First-principles data

Li2LaBiSe2S2 (space group P2/m); r2SCAN meta-GGA; mean nearest-neighbour (NN) distance of selenium for a coordination number of 6: 2.883 Å; mean nearest-neighbour (NN) distance of sulfur for a coordination number of 6: 2.881 Å
MgPb2SnSe4 (magnesium lead tin selenide) (space group P2/m); r2SCAN meta-GGA; mean nearest-neighbour (NN) distance of selenium for a coordination number of 6: 2.994 Å
MgPb4Se4S (space group Immm); DFT (PBEsol); mean nearest-neighbour (NN) distance of selenium for a coordination number of 6: 2.999 Å
Sr4SeSBr4 (space group C2/m); HSE06+D3; mean nearest-neighbour (NN) distance of selenium for a coordination number of 6: 3.123 Å; mean nearest-neighbour (NN) distance of sulfur for a coordination number of 6: 3.079 Å
Ag3Tl3Te4Se2 (space group C2/m); r2SCAN meta-GGA; mean nearest-neighbour (NN) distance of selenium for a coordination number of 6: 2.920 Å; mean nearest-neighbour (NN) distance of tellurium for a coordination number of 6: 3.040 Å
Ag3In3Te5Se (space group Cm); DFT (PBEsol); mean nearest-neighbour (NN) distance of selenium for a coordination number of 6: 2.848 Å; mean nearest-neighbour (NN) distance of tellurium for a coordination number of 6: 2.958 Å
Li2YScSeS3 (space group Pm); r2SCAN meta-GGA; mean nearest-neighbour (NN) distance of selenium for a coordination number of 6: 2.755 Å; mean nearest-neighbour (NN) distance of sulfur for a coordination number of 6: 2.696 Å
Sc6As3Te2Se (space group C2/m); r2SCAN meta-GGA; mean nearest-neighbour (NN) distance of selenium for a coordination number of 6: 2.860 Å; mean nearest-neighbour (NN) distance of tellurium for a coordination number of 6: 2.959 Å
NaSr2AcSe4 (space group P2/m); HSE06 hybrid DFT; mean nearest-neighbour (NN) distance of selenium for a coordination number of 6: 3.130 Å
Se2PtS6 (space group C2/m); r²SCAN+D3(BJ); mean nearest-neighbour (NN) distance of selenium for a coordination number of 6: 2.517 Å